Simulation summary

HfO2 [Pca21], N on O's site, on the O site with 3 Hf neighbours at a mean 2.10 Å, net spin 0 μB at charge +1 and 1 μB at charge 0
functional: HISS + one-dimensional multiphonon theory with HSE06 coupling
remark: a lower electronic state was found; the carrier changes its orbital on the way; one vibration describes it poorly; such values missed their lab check badly, and real capture can be far faster
hole capture cross section by direct multiphonon emission at 300 K for the defect in charge state 0: 5.6e-15 cm²

gallium nitride, nearest-neighbor V_Ga–Al_Ga pair, spin-polarized, total moment 3 μB at charge state 0 and 2 μB at charge state -1
functional: HSE06 + one-dimensional multiphonon theory
remark: the spin is unsure; other routes probably dominate; such values missed their lab check badly, and real capture can be far faster
hole capture cross section by direct multiphonon emission at 300 K for the defect in charge state -1: 1.9e-18 cm²
hole capture cross section by direct multiphonon emission at 150 K for the defect in charge state -1: 1.7e-18 cm²
hole capture cross section by direct multiphonon emission at 450 K for the defect in charge state -1: 3.5e-18 cm²
hole capture coefficient C_p at 300 K by direct multiphonon capture, initial charge state -1: 1.9e-11 cm³/s
E_a of the hole-capture cross-section σ_p(T) around 300 K (initial charge state q = -1): 0.03 eV

silicon, nearest-neighbor Cl_i–Bi_Si pair, spin-polarized, total moment 0 μB at charge state +2 and 1 μB at charge state +1
functional: DD-r²SCAN + one-dimensional multiphonon theory with HSE06 coupling
remark: one charge is never the lowest (negative U); the pair isn't bound at some charges; from an extrapolated curve; such values missed their lab check badly, and real capture can be far faster
hole capture cross section by direct multiphonon emission at 300 K for the defect in charge state +1: 2.7e-18 cm²

monoclinic zirconia, point defect Fe_Zr, spin-polarized, total moment 6 μB at charge state +2 and 5 μB at charge state +1
functional: HSE06 + one-dimensional multiphonon theory
remark: the host also self-traps holes; such values missed their lab check badly, and real capture can be far faster
hole capture cross section by direct multiphonon emission at 300 K for the defect in charge state +1: 8.1e-19 cm²
hole capture cross section by direct multiphonon emission at 150 K for the defect in charge state +1: 4.3e-20 cm²
hole capture cross section by direct multiphonon emission at 450 K for the defect in charge state +1: 3.6e-18 cm²
hole capture coefficient C_p at 300 K by direct multiphonon capture, initial charge state +1: 5.2e-12 cm³/s
E_a of the hole-capture cross-section σ_p(T) around 300 K (initial charge state q = +1): 0.10 eV

4H-silicon carbide, nearest-neighbor N_i–N_C pair, C site with quasi-cubic stacking, spin magnetic moments of 1 μB in the +1 charge state and 0 μB in the 0 charge state, with the 0 state in a metastable atomic configuration
functional: DD-r²SCAN + one-dimensional multiphonon theory with HSE06 coupling
remark: it has rearranged away from the named sites; the carrier changes its orbital on the way; from an extrapolated curve; such values missed their lab check badly, and real capture can be far faster
hole capture cross section by direct multiphonon emission at 300 K for the defect in charge state 0: 2.9e-15 cm²